Computed values

r2SCAN+rVV10 run on amorphous SiO2 surface bearing 4.1 OH groups per nm², full inhibitor layer of acetic acid (bound by AcOH + OH* → C2H3O2* + H2O), surface cell area 1.45 nm², 3.4 molecules nm⁻² (remark: this method missed its lab check on layers' densities and losses; one patch of a glass that a learned potential made; the slab has a lower form) finished: total reaction energy of the layer divided by its number of molecules = 0.09 eV, reaction energy for re-adsorption of the most weakly bound molecule = 0.11 eV
optB88-vdW//r2SCAN+rVV10 run on clean (110) facet of Mo, full inhibitor layer of tris(dimethylamino)(methyl)silane (bound by SiMe(NMe2)3 → SiC5H15N2* + C2H6N*), surface cell area 1.54 nm², 1.3 molecules nm⁻² (remark: r2SCAN+rVV10 missed its lab check on layers' densities and losses) finished: total reaction energy of the layer divided by its number of molecules = -3.07 eV, reaction energy for re-adsorption of the most weakly bound molecule = -2.77 eV